- rhombohedral Mo2GaC (space group R3m), manganese on the molybdenum site (Mn_Mo) (site 1 of 2), 12.5% Mn: PBEsol+DMFT maximum long-time d-shell magnetic moment in the paramagnetic phase 2.304 Bohr magnetons, maximum equal-time d-shell moment 2.797 Bohr magnetons
- alpha-As2Te3 (space group C2/m), Mo substituting for As (6-fold site), 8.33% Mo: PBEsol+DMFT maximum long-time d-shell magnetic moment in the paramagnetic phase 2.603 Bohr magnetons, maximum equal-time d-shell moment 2.924 Bohr magnetons
- VO, (11-20) slab, about 9 Å thick, with S for the outermost O: PBEsol+DMFT maximum long-time d-shell magnetic moment in the paramagnetic phase 0.478 Bohr magnetons, maximum equal-time d-shell moment 1.831 Bohr magnetons, quasiparticle mass enhancement factor m*/mb 1.663
- cubic Mn2CoAl (space group F-43m), tungsten on the cobalt site (W_Co), 25% W: PBEsol+DMFT maximum long-time d-shell magnetic moment in the paramagnetic phase 3.003 Bohr magnetons, maximum equal-time d-shell moment 3.304 Bohr magnetons
- tetragonal MnGaGe (space group P4/nmm), cadmium on the germanium site (Cd_Ge), 1 in 8: PBEsol+DMFT maximum long-time d-shell magnetic moment in the paramagnetic phase 2.047 Bohr magnetons, maximum equal-time d-shell moment 2.652 Bohr magnetons
- tetragonal TaPd8 (space group I4/mmm), (100) surface, 4.1 Å film: PBEsol+DMFT maximum long-time d-shell magnetic moment in the paramagnetic phase 0.038 Bohr magnetons, maximum equal-time d-shell moment 0.731 Bohr magnetons, quasiparticle mass enhancement factor m*/mb 1.034
- TiSnSe4 (space group P2/c), sheet, 1 layer: PBEsol+DMFT maximum long-time d-shell magnetic moment in the paramagnetic phase 0.000 Bohr magnetons, maximum equal-time d-shell moment 1.443 Bohr magnetons
- TiAl3 (space group P63/mmc), neutral Al-on-Ti antisite, 48-atom cell: PBEsol+DMFT maximum long-time d-shell magnetic moment in the paramagnetic phase 0.164 Bohr magnetons, maximum equal-time d-shell moment 1.690 Bohr magnetons
- cubic Fe3NiN (space group Pm-3m), palladium on the nickel site (Pd_Ni), 1 in 8: PBEsol+DMFT maximum long-time d-shell magnetic moment in the paramagnetic phase 1.567 Bohr magnetons, maximum equal-time d-shell moment 2.263 Bohr magnetons
- tetragonal VPd9Sn2 (space group P4/mmm), silicon on the tin site (Si_Sn), 1 in 4: PBEsol+DMFT maximum long-time d-shell magnetic moment in the paramagnetic phase 1.703 Bohr magnetons, maximum equal-time d-shell moment 2.414 Bohr magnetons
- monoclinic LiLa2RuO6 (space group C2/m), manganese on the ruthenium site (Mn_Ru), 1 in 4: PBEsol+DMFT (remark: not the ground state) maximum long-time d-shell magnetic moment in the paramagnetic phase 2.903 Bohr magnetons, maximum equal-time d-shell moment 3.132 Bohr magnetons
- tetragonal Nb4O5 (space group P42/nmc): PBEsol+DMFT maximum long-time d-shell magnetic moment in the paramagnetic phase 0.090 Bohr magnetons, maximum equal-time d-shell moment 1.576 Bohr magnetons, quasiparticle mass enhancement factor m*/mb 1.144